First-principles data

Task: estimate the DFT-PBEsol result for hexagonal MoB₂ in P6₃/mmc, hexagonal.
Answer: heat of formation -0.5 eV/atom
Measurements on MoB2 (hexagonal, P6/mmm) find a formation enthalpy of -96.3 kJ/mol (298 K).